Computed values

Calculations on monoclinic MnCu5 [C2/m] with r2SCAN meta-GGA yield a site moments (Mn) of 3.83 μB.

With r²SCAN+rVV10, we obtain for Sr2InSbTe5 [Cmc21] a formation energy of -1.05 eV/atom.